First-principles data

vdW-DF-cx run on Mn2Ni3Ag in P4/mmm finished: total magnetic moment per atom = 1.42 μB per atom
DFT-HSE06 run on MnNi3 in R-3m finished: total magnetic moment per atom = 1.47 μB per atom [lab value: MnNi3 (Cu3Au type, Pm-3m): saturation moment per atom 1.1 μB (0 K, ordered state)]
rev-vdW-DF2 run on Ta5Co in P2/m finished: total magnetic moment per atom = 0.10 μB per atom
AM05 run on VTiTaO6 in P4_2nm finished: total magnetic moment per atom = 0.22 μB per atom
DFT-HSE06 run on L10 CrPt finished: total magnetic moment per atom = 0.00 μB per atom
PBEsol+U run on CsOsF6 in R-3m finished: total magnetic moment per atom = 0.38 μB per atom
DFT-r2SCAN run on B19 TiAu martensite, ε_biax = -3% in the (100) plane, all other strains zero finished: total magnetic moment per atom = 0.53 μB per atom
AM05 run on MnAu2 in Immm, in the unit cell of MnPt2 finished: total magnetic moment per atom = 1.29 μB per atom [lab value: unstrained MnAu2 (tetragonal, I4/mmm): saturation moment per atom 1.13 μB (in a saturating field, field-induced ferromagnetic state, fields up to 300 kOe, pulsed-field magnetization)]
optB88-vdW+U run on VTe2 in P-6m2, -1% biaxial strain in the (0001) plane finished: total magnetic moment per atom = 0.44 μB per atom
DFT-PBEsol run on Li2OsCl6 in R-3 finished: total magnetic moment per atom = 0.22 μB per atom
WC run on γ′-tetracobalt nitride, +2% [111] uniaxial strain, lateral dimensions fixed finished: total magnetic moment per atom = 1.25 μB per atom
DFT-PBEsol run on Ag2FePbS4 in Fmm2 finished: total magnetic moment per atom = 0.00 μB per atom